Simulation summary

Compound & Symmetry & Method & HSE06 electronic dielectric constant \\
\hline
AuRhS2 & R-3m, #166 & HSE06, on the structure from r2SCAN & 10.13 \\
MgP2Zn2 & P-3m1, #164 & HSE06, on the structure from r2SCAN & 10.13 \\
CdF4K2 & I4/mmm, #139 & HSE06, on the structure from r2SCAN & 1.99 \\
KPt5(CN)11 & P1 & HSE06, on the structure from r2SCAN & 3.15 \\
AsBeLi & P4/nmm, #129 & HSE06, on the structure from r2SCAN & 8.15 \\
NaCl-type strontium telluride & - & HSE06, on the structure from r2SCAN+rVV10 & 5.32 \\
strontium squarate (SrC4O4) & I-4m2, #119 & HSE06, on the structure from r2SCAN & 2.87 \\
K2MgO6Te2 & R-3m, #166 & HSE06, on the structure from r2SCANh & 3.01 \\
Cd(HCO2)2 & Imm2, #44 & HSE06, on the structure from r2SCAN & 2.45 \\
bismuth scandate (BiScO3) & R3c, #161 & HSE06, on the structure from r2SCAN & 5.09 \\
otavite (CdCO3) & R-3c & HSE06, on the structure from r2SCAN & 2.99 \\
BeLi2Sb2Zn & P-4m2, #115 & HSE06, on the structure from r2SCAN+rVV10 & 12.32 \\